Calculated properties

r2SCAN+U shifted to the HSE06 gap predicts that Fe3O4F2 in C2/m, monoclinic has a refractive index at long wavelengths of 2.72, an electronic permittivity of 7.38, a refractive index at 589 nm of 2.52, a birefringence at long wavelengths of 0.938, a birefringence at 589 nm of 0.682 and an onset of direct absorption at 1 per μm of 1.54 eV.
r2SCAN shifted to the HSE06 gap predicts that the lithium copper ruthenium fluoride Li2CuRuF8 in Cmmm, orthorhombic has a refractive index at long wavelengths of 1.65, an electronic permittivity of 2.73, a refractive index at 589 nm of 1.70, a birefringence at long wavelengths of 0.164, a birefringence at 589 nm of 0.222 and a Abbe number of 16.
r2SCAN+rVV10 shifted to the HSE06 gap predicts that C10H6Cl4CuF2N2 in P-1, triclinic has a refractive index at long wavelengths of 1.74, an electronic permittivity of 3.02, a refractive index at 589 nm of 1.77, a birefringence at long wavelengths of 0.239, a birefringence at 589 nm of 0.250 and a Abbe number of 29.
r2SCAN shifted to the HSE06 gap gives CaB8O11(OH)4 in P21, monoclinic a refractive index at long wavelengths of 1.52, an electronic permittivity of 2.30, a refractive index at 589 nm of 1.53, a birefringence at long wavelengths of 0.077, a birefringence at 589 nm of 0.079 and a Abbe number of 87.
r2SCAN+U shifted to the HSE06 gap predicts that NaMnP2O7 in P21 has a refractive index at long wavelengths of 1.70, an electronic permittivity of 2.91, a refractive index at 589 nm of 1.75, a birefringence at long wavelengths of 0.075, a birefringence at 589 nm of 0.094 and a Abbe number of 18.
r2SCAN shifted to the HSE06 gap predicts that RaPtCm2O5 in P4/mbm, tetragonal has a refractive index at long wavelengths of 2.29, an electronic permittivity of 5.26, a refractive index at 589 nm of 2.37, a birefringence at long wavelengths of 0.042, a birefringence at 589 nm of 0.053 and a Abbe number of 25.
r2SCAN shifted to the HSE06 gap gives ordered CuAlSe0.5S1.5 in C2, monoclinic a refractive index at long wavelengths of 2.41, an electronic permittivity of 5.81, a refractive index at 589 nm of 2.53, a birefringence at long wavelengths of 0.025, a birefringence at 589 nm of 0.027 and a Abbe number of 15.
r2SCAN+rVV10 shifted to the HSE06 gap predicts that Ag2MnSnTe4 in Pmn21 has a refractive index at long wavelengths of 3.02, an electronic permittivity of 9.15, a refractive index at 589 nm of 3.25, a birefringence at long wavelengths of 0.082, a birefringence at 589 nm of 0.245 and an onset of direct absorption at 1 per μm of 1.07 eV.
r2SCAN shifted to the HSE06 gap predicts that CmP3O9 in C2221, orthorhombic has a refractive index at long wavelengths of 1.61, an electronic permittivity of 2.58, a refractive index at 589 nm of 1.62, a birefringence at long wavelengths of 0.026, a birefringence at 589 nm of 0.027 and a Abbe number of 89.
r2SCAN shifted to the HSE06 gap predicts that indium sesquioxide in P63/mmc, hexagonal has a refractive index at long wavelengths of 2.02, an electronic permittivity of 4.07, a refractive index at 589 nm of 2.11, a birefringence at long wavelengths of 0.036, a birefringence at 589 nm of 0.006 and an onset of direct absorption at 1 per μm of 2.68 eV. Experiment gives In2O3 (Ia-3) an electronic permittivity of 4.08 (single crystal). Experiment gives In2O3 (cubic, Tl2O3 type, Ia-3) a refractive index of 2.08 (at 589.3 nm).
r2SCAN+U shifted to the HSE06 gap predicts that Co2As2O5 in P-1, triclinic has a refractive index at long wavelengths of 1.97, an electronic permittivity of 3.86, a refractive index at 589 nm of 2.01, a birefringence at long wavelengths of 0.045, a birefringence at 589 nm of 0.051 and a Abbe number of 28.
r2SCAN+U shifted to the HSE06 gap gives K4U3NbO12 in Im-3m a refractive index at long wavelengths of 2.06, an electronic permittivity of 4.25, a refractive index at 589 nm of 2.12, a Abbe number of 24, an onset of direct absorption at 1 per μm of 4.74 eV and a calculated onset above band gap of 1.13 eV.
r2SCAN+rVV10 shifted to the HSE06 gap predicts that the barium rhodium bromide Ba5RhBr5 in C2/m, monoclinic has a refractive index at long wavelengths of 2.83, an electronic permittivity of 7.99, a refractive index at 589 nm of 2.26, a birefringence at long wavelengths of 0.408, a birefringence at 589 nm of 0.504 and an onset of direct absorption at 1 per μm of 0.66 eV.
r2SCAN+rVV10 shifted to the HSE06 gap predicts that LiInThBr6 in P-31c has a refractive index at long wavelengths of 1.94, an electronic permittivity of 3.75, a refractive index at 589 nm of 2.00, a birefringence at long wavelengths of 0.003, a birefringence at 589 nm of 0.008 and a Abbe number of 19.
r2SCAN shifted to the HSE06 gap predicts that Cs2Pa(BO3)2 in R-3m has a refractive index at long wavelengths of 1.73, an electronic permittivity of 2.98, a refractive index at 589 nm of 1.75, a birefringence at long wavelengths of 0.069, a birefringence at 589 nm of 0.071 and a Abbe number of 41.
r2SCAN+rVV10 shifted to the HSE06 gap gives ordered GeTe0.75Se0.25 in P2/c, monoclinic a refractive index at long wavelengths of 6.56, an electronic permittivity of 43.1, a refractive index at 589 nm of 4.45, a birefringence at long wavelengths of 1.752, a birefringence at 589 nm of 1.579 and an onset of direct absorption at 1 per μm of 0.72 eV.
r2SCAN+rVV10 shifted to the HSE06 gap predicts that C12H17KO in P21, monoclinic has a refractive index at long wavelengths of 1.66, an electronic permittivity of 2.77, a refractive index at 589 nm of 1.70, a birefringence at long wavelengths of 0.100, a birefringence at 589 nm of 0.118 and a Abbe number of 23.
r2SCAN+rVV10 shifted to the HSE06 gap gives TmHI2 in R3m, rhombohedral a refractive index at long wavelengths of 2.33, an electronic permittivity of 5.43, a refractive index at 589 nm of 2.44, a birefringence at long wavelengths of 0.027, a birefringence at 589 nm of 0.042 and a Abbe number of 17.
r2SCAN shifted to the HSE06 gap gives HgZnP2O7 in C2 a refractive index at long wavelengths of 1.77, an electronic permittivity of 3.15, a refractive index at 589 nm of 1.80, a birefringence at long wavelengths of 0.067, a birefringence at 589 nm of 0.073 and a Abbe number of 49.
r2SCAN shifted to the HSE06 gap gives the cesium copper fluoride Cs2CuF8 in C2/m, monoclinic a refractive index at long wavelengths of 1.63, an electronic permittivity of 2.67, a refractive index at 589 nm of 1.74, a birefringence at long wavelengths of 0.103, a birefringence at 589 nm of 0.178 and an onset of direct absorption at 1 per μm of 2.14 eV.
r2SCAN shifted to the HSE06 gap gives AlAsTe in Pca21, orthorhombic a refractive index at long wavelengths of 3.72, an electronic permittivity of 13.8, a refractive index at 589 nm of 4.98, a birefringence at long wavelengths of 0.009, a birefringence at 589 nm of 0.118 and an onset of direct absorption at 1 per μm of 1.92 eV.
r2SCAN+rVV10 shifted to the HSE06 gap gives the barium tin sulfide BaSn2S5 in Pccn, orthorhombic a refractive index at long wavelengths of 2.51, an electronic permittivity of 6.30, a refractive index at 589 nm of 2.72, a birefringence at long wavelengths of 0.080, a birefringence at 589 nm of 0.115 and an onset of direct absorption at 1 per μm of 2.76 eV.
r2SCAN+rVV10 shifted to the HSE06 gap predicts that the aluminum tin selenide Al4SnSe7 in Pc, monoclinic has a refractive index at long wavelengths of 2.44, an electronic permittivity of 5.96, a refractive index at 589 nm of 2.59, a birefringence at long wavelengths of 0.069, a birefringence at 589 nm of 0.104 and a Abbe number of 12.
r2SCAN shifted to the HSE06 gap predicts that Li4NdTm3Se8 in R-3m has a refractive index at long wavelengths of 2.47, an electronic permittivity of 6.12, a refractive index at 589 nm of 2.65, a birefringence at long wavelengths of 0.113, a birefringence at 589 nm of 0.156 and an onset of direct absorption at 1 per μm of 3.32 eV.